{"compound": "conversion of TaNBr3* + H* to TaNBr2* + HBr* on the N termination of ε-TaN(10-11)", "method": "optB88-vdW//rev-vdW-DF2", "remark": "this method puts whole depositions too far uphill", "reaction energy (each species adsorbed separately) [eV]": 2.11}